DFT results

OH-terminated amorphous SiO2 (4.1 OH nm⁻²), reaction WCl5 → WCl4* + Cl*, 1.45 nm² surface unit cell, gas-phase pressure of 10 Pa | transition-state theory on rev-vdW-DF2//r²SCAN+rVV10 (remark: this method missed its lab check on sticking probabilities; one patch of a glass that a learned potential made; the slab has a lower form; with estimated vibrations) | log10 of the rate constant of the reaction from the adsorbed state in s⁻¹ (250 °C) -14.6